SCAN+rVV10 run on magnesium mercury zinc telluride (MgHg2Zn3Te6) (P3m1, trigonal), aluminum-on-mercury substitution (site 2 of 2), 1 in every 8 substituted (remark: doubtful: it includes the strain energy of another functional's geometry) finished: substitution energy = -0.05 eV
LDA run on Ir2Co2PtAl5 (P-1), Pb substituting for Al (next to 6 Al, 3 Co, 4 Ir and 1 Pt), 1 in 15 (remark: doubtful: it includes the strain energy of another functional's geometry) finished: substitution energy = 4.25 eV
MACE-MPA-0 (machine-learned potential) run on magnesium yttrium hafnium oxide (MgY2HfO6) (R3, rhombohedral), sulfur-on-oxygen substitution (site 1 of 2), 1 in every 24 substituted finished: substitution energy = 4.00 eV
r²SCAN run on Li-Pd compound LiPd2 (Fd-3m, cubic), gold-on-lithium substitution, 1 in every 8 substituted finished: substitution energy = 1.02 eV